Simulation summary

[PBE+D3] beta-silicon nitride, V_Si×, simulation box of 28 atoms: cell spin magnetic moment = 3.976 μB, max. atomic spin moment m_s = 1.001 μB
[PBEsol+D3(BJ)] ordered AlSb0.25As0.75 (No. 215), V_Sb×, simulation box of 32 atoms (remark: doubtful): cell spin magnetic moment = 0.943 μB
[DFT-PBEsol] zirconium molybdate (ZrMo2O8), Nb_Mo in a sheet, 25% Nb substitution: cell spin magnetic moment = 1 μB
[DFT-r2SCAN] ordered Si0.5Ge2.5N4 (No. 6), B_Ge (site 3 of 5), 1 of 10 replaced (remark: doubtful): cell spin magnetic moment = 0.188 μB, max. atomic spin moment m_s = 0.182 μB
[PBE+D3] In3GaSe2S2 (P3m1), neutral In vacancy (site 2 of 3), under +1.5% of biaxial strain in the (0001) plane, 32-atom cell (remark: doubtful): cell spin magnetic moment = 0.005 μB, max. atomic spin moment m_s = 0.000 μB
[DFT-PBE] w-boron nitride (No. 186), V_B×, simulation box of 48 atoms: cell spin magnetic moment = 3 μB, max. atomic spin moment m_s = 0.350 μB
[DFT-r2SCAN] CdZn5S3Se3 (No. 156), P_S (site 2 of 3), 1 of 9 replaced (remark: doubtful: the moment doesn't fit the electron count, so bands are partly filled on this k-mesh): cell spin magnetic moment = 0.557 μB, max. atomic spin moment m_s = 0.078 μB
[DFT-PBE] KSbP2S7 (No. 5), V_P×, simulation box of 33 atoms: cell spin magnetic moment = 1 μB, max. atomic spin moment m_s = 0.192 μB
[r²SCAN+rVV10] ordered ZnSe0.5S0.5 (No. 156), Fe_Zn (next to 3 S and 1 Se), 1 of 16 replaced: cell spin magnetic moment = 4 μB, max. atomic spin moment m_s = 3.353 μB
[optB88-vdW] PbFCl-type barium hydride chloride, V_Cl×, simulation box of 24 atoms: cell spin magnetic moment = 1 μB, max. atomic spin moment m_s = 0.185 μB
[DFT-PBEsol] B2NP (Cm), neutral P vacancy (site 2 of 3), 36-atom cell: cell spin magnetic moment = 0.999 μB, max. atomic spin moment m_s = 0.275 μB
[HSE03] ordered Sn0.125Ge0.875 (No. 156), V_Ge× (site 3 of 7), simulation box of 32 atoms: cell spin magnetic moment = 0.013 μB, max. atomic spin moment m_s = 0.002 μB
[DFT (LDA)] ordered WS1.75Se0.25 (No. 8), W_i×, simulation box of 24 atoms: cell spin magnetic moment = 0.009 μB, max. atomic spin moment m_s = 0.001 μB
[DFT-PBE] Li2ZrTeO6 (R3), Mn substituting for Li (site 2 of 2), 1 in 8 (remark: doubtful: the moment doesn't fit the electron count, so bands are partly filled on this k-mesh): cell spin magnetic moment = 4.888 μB, max. atomic spin moment m_s = 4.363 μB
[DFT-PBE] BiSb3Te4Se2, V_Sb× (next to 3 Se and 3 Te) in a sheet, simulation box of 20 atoms (remark: doubtful): cell spin magnetic moment = 0.299 μB, max. atomic spin moment m_s = 0.024 μB
[mBJ] aluminum nitride (AlN) (No. 225), Pb_Al, 1 of 27 replaced: cell spin magnetic moment = 1 μB, max. atomic spin moment m_s = 0.317 μB